Calculated properties

| Crystal | Symmetry | Case | Theory | Result |
|---|---|---|---|---|
| In3GaAlSb5 | R3m | (11-20) surface, 9.0 Å film | PBEsol | theoretical VBM–CBM gap 0.70 eV |
| Na₂Ag₄S₃ | C2/m | - | PET-OMAD-S (machine-learned potential) | ΔEf -0.42 eV/atom |